First-principles data

When Ru3S5F2 [Cmcm] is calculated with r2SCAN+rVV10, the ΔEf is -0.8 eV atom⁻¹.
We ran r2SCAN+rVV10 on Bi3O4 [P-1] and found that its ΔEf is -1.2 eV atom⁻¹.
We ran DFT (r2SCAN) on Ag4RuO5 [P-1] and found that its ΔEf is -0.5 eV atom⁻¹.
Measurements on Nb2C (β) find a formation enthalpy of -195 kJ/mol (298.15 K). We ran DFT (r2SCAN) on beta-Nb2C and found that its ΔEf is -0.6 eV atom⁻¹.
We ran r2SCAN+rVV10 on Cu2HgBeO5 [P-4m2] and found that its ΔEf is -1.0 eV atom⁻¹.
We ran DFT (r2SCAN) on CaZnHf2N4 [P63mc] and found that its ΔEf is -1.5 eV atom⁻¹.
We ran r2SCAN+rVV10 on Al2O3(CO2) [P63/mmc] and found that its ΔEf is -2.4 eV atom⁻¹.
When V3BC2 [C2] (no spin) is calculated with DFT (r2SCAN), the ΔEf is -0.7 eV atom⁻¹.
When Fe4Ge3Si [R3] is calculated with DFT (r2SCAN), the ΔEf is 0.0 eV atom⁻¹.
We ran DFT (r2SCAN) on Ca3La2As4 [Cmcm] (no spin) and found that its ΔEf is -1.4 eV atom⁻¹.
We ran DFT (r2SCAN) on Re2FeB [P63/mmc] and found that its ΔEf is 0.2 eV atom⁻¹.
We ran DFT (r2SCAN) on BeB2O4 [Cc] and found that its ΔEf is -2.7 eV atom⁻¹.
We ran r2SCAN+rVV10 on Bi2Sb3P3 [P-1] and found that its ΔEf is 0.0 eV atom⁻¹.
When CaAg2VO4 [P1] is calculated with r2SCAN+U, the ΔEf is -2.0 eV atom⁻¹.
When Ti3CoN [Pm-3m] is calculated with DFT (r2SCAN), the ΔEf is -0.9 eV atom⁻¹.
We ran r2SCAN+U on FeIn4SbO10 [Pm] and found that its ΔEf is -1.8 eV atom⁻¹.